First-principles data

monoclinic HfZrCl$_4$Br$_4$ (space group P2) was studied in HSE06+D3(BJ) (remark: doubtful), where its electron band mass equals 1.59 m0.
An isolated sheet of rhombohedral Y$_2$CBr$_2$ (space group R-3m) (1 layer) was studied in r2SCAN+D3(BJ)-ATM, where its electron band mass equals 0.37 m0.
Within HSE06+D3(BJ), a sheet of HfSSe (space group C2/m) (2 layers) is found to have an electron band mass of 0.37 m0.
rhombohedral CdSbO$_3$ (space group R3) was studied in revTPSS, where its electron band mass equals 1.04 m0.
Within optB88-vdW, ScIn4N5 (space group Cm) is found to have an electron band mass of 0.14 m0.
kermesite (Sb2OS2) (space group P-1) was studied in r2SCAN+D3(BJ), where its electron band mass equals 0.43 m0.
monoclinic TiSi$_2$O$_6$ (space group Cc) was studied in GGA-PBEsol, where its electron band mass equals 5.71 m0.
Within DFT-LDA, monoclinic AgNCS (space group P2$_1$/m) is found to have an electron band mass of 0.55 m0.
orthorhombic KLiSeO$_4$ (space group Imm2) was studied in GGA-PBEsol, where its electron band mass equals 0.67 m0.
Within r2SCAN+rVV10, an isolated sheet of monoclinic CoSeBr (space group C2/m) (3 layers) (remark: doubtful) is found to have an electron band mass of 0.45 m0.
Within vdW-DF-cx, B1 magnesium telluride (remark: doubtful) is found to have an electron band mass of 0.22 m0.
tetragonal BeIn$_2$GeN$_4$ (space group I-42m) was studied in GGA-PBEsol, where its electron band mass equals 0.12 m0.
Within r²SCAN, Y3CuO6 (space group P-1) is found to have an electron band mass of 2.02 m0.
Within GGA-PBEsol, BeZn2TeSe2 (space group Cm) is found to have an electron band mass of 0.13 m0.
Within TM, monoclinic BaPbSrCaTe$_4$ (space group P2/m) is found to have an electron band mass of 0.39 m0.
HfSnS4 (space group P21/m) was studied in SCAN, where its electron band mass equals 0.85 m0.
Within HISS, SrPb2Te3 (space group P-3m1) is found to have an electron band mass of 0.20 m0.
Within HSE12s, CaZnAs (space group C2/m) is found to have an electron band mass of 0.39 m0.
B8P2As2BiSb3 (space group Pm) was studied in GGA-PBEsol (remark: doubtful), where its electron band mass equals 0.31 m0.
orthorhombic Ga$_3$PAsSb (space group Cmc2$_1$) was studied in GGA-PBEsol (remark: doubtful: the gap is so narrow that the bands may be inverted), where its electron band mass equals 0.05 m0.
Within HSE, monoclinic MgGa$_2$Te$_4$ (space group C2) is found to have an electron band mass of 0.38 m0.
monoclinic KGaSe$_2$ (space group C2/c) was studied in SCAN+rVV10, where its electron band mass equals 0.95 m0.
Within TASK, Ac2S2Te (space group P-3m1) is found to have an electron band mass of 0.57 m0.
Within r2SCAN+D3(BJ)+SOC, Cs2ZnSnTe4 (space group I-42m) is found to have an electron band mass of 0.42 m0.
cubic Au$_3$TaS$_4$ (space group P-43m) was studied in GGA-PBEsol, where its electron band mass equals 0.22 m0.
Within rVV10, monoclinic CaSn$_2$Br$_6$ (space group C2/m) is found to have an electron band mass of 0.49 m0.
trigonal HfSnPtS$_6$ (space group P312) was studied in EV93 (remark: doubtful), where its electron band mass equals 1.21 m0.
monoclinic Al$_4$Se$_3$STe$_2$ (space group Cm) was studied in r²SCAN (remark: doubtful), where its electron band mass equals 0.42 m0.
Within r²SCAN, triclinic Fe$_4$As$_4$Te$_3$Se (space group P1) (remark: doubtful) is found to have an electron band mass of 1.26 m0.
MgHgS2 (space group Pmn21) was studied in r²SCAN, where its electron band mass equals 0.20 m0.
monoclinic NiBi$_2$F$_8$ (space group C2/m) was studied in rVV10 (remark: not the ground state; doubtful), where its electron band mass equals 7.36 m0.
monoclinic CsZnBr$_3$ (space group C2/m) was studied in GAM, where its electron band mass equals 0.36 m0.